First-principles data

Cs3Ta(O2)4 (space group I-42m), holes by r2SCAN with spin–orbit coupling (remark: The holes are so heavy that they may hop rather than move in bands, which the calculation assumes) -> S at carrier concentration 1e+18 cm⁻³ and T = 900 K 855 uV/K, S at carrier concentration 1e+19 cm⁻³ and T = 900 K 657 uV/K, S at carrier concentration 1e+20 cm⁻³ and T = 900 K 458 uV/K, S at carrier concentration 1e+21 cm⁻³ and T = 900 K 260 uV/K
Ag1 In1 O8 S2 (space group C2/m), electrons by HSE06 with spin–orbit coupling -> S at carrier concentration 1e+18 cm⁻³ and T = 900 K -548 uV/K, S at carrier concentration 1e+19 cm⁻³ and T = 900 K -351 uV/K, S at carrier concentration 1e+20 cm⁻³ and T = 900 K -166 uV/K
BiScV2O8 (space group P-3m1), holes by r2SCAN with spin–orbit coupling -> S at carrier concentration 1e+18 cm⁻³ and T = 900 K 774 uV/K, S at carrier concentration 1e+19 cm⁻³ and T = 900 K 576 uV/K, S at carrier concentration 1e+20 cm⁻³ and T = 900 K 377 uV/K, S at carrier concentration 1e+21 cm⁻³ and T = 900 K 179 uV/K
Ba4 F14 Zn3 (space group P-62m), holes by HSE06 with spin–orbit coupling (remark: The holes are so heavy that they may hop rather than move in bands, which the calculation assumes) -> S at carrier concentration 1e+18 cm⁻³ and T = 900 K 918 uV/K, S at carrier concentration 1e+19 cm⁻³ and T = 900 K 719 uV/K, S at carrier concentration 1e+20 cm⁻³ and T = 900 K 520 uV/K, S at carrier concentration 1e+21 cm⁻³ and T = 900 K 317 uV/K
Se6 Sn2 Te1 (space group C2/m), electrons by HSE06 with spin–orbit coupling -> S at carrier concentration 1e+18 cm⁻³ and T = 900 K -148 uV/K, S at carrier concentration 1e+19 cm⁻³ and T = 900 K -368 uV/K, S at carrier concentration 1e+20 cm⁻³ and T = 900 K -244 uV/K, S at carrier concentration 1e+21 cm⁻³ and T = 900 K -85 uV/K
Al2 O4 Sr1 (space group C2), electrons by HSE06 with spin–orbit coupling -> S at carrier concentration 1e+18 cm⁻³ and T = 900 K -529 uV/K, S at carrier concentration 1e+19 cm⁻³ and T = 900 K -332 uV/K, S at carrier concentration 1e+20 cm⁻³ and T = 900 K -152 uV/K
As1 Ru1 Ta1 (space group F-43m), holes by r2SCAN with spin–orbit coupling (remark: The undoped crystal's own electrons and holes change the coefficient by 10 μV/K or more up to 10¹⁹ per cm³ at 900 K, and the second set's often at heavier doping and lower temperature too. Those values hang on the gap, and on giving electrons and holes the same relaxation time. r2SCAN usually makes a gap too narrow. HSE06 gives these bands a gap of 1.32 eV) -> S at carrier concentration 1e+18 cm⁻³ and T = 900 K 177 uV/K, S at carrier concentration 1e+19 cm⁻³ and T = 900 K 541 uV/K, S at carrier concentration 1e+20 cm⁻³ and T = 900 K 364 uV/K, S at carrier concentration 1e+21 cm⁻³ and T = 900 K 184 uV/K
AgAlSiTe4 (space group I-4), holes by HSE06 with spin–orbit coupling -> S at carrier concentration 1e+18 cm⁻³ and T = 900 K 673 uV/K, S at carrier concentration 1e+19 cm⁻³ and T = 900 K 476 uV/K, S at carrier concentration 1e+20 cm⁻³ and T = 900 K 289 uV/K, S at carrier concentration 1e+21 cm⁻³ and T = 900 K 132 uV/K